Calculated properties

| Compound | Symmetry | Functional | Formation energy per atom [eV per atom] |
|---|---|---|---|
| rhombohedral Al4NP2As | R3m | LDA | -0.61 |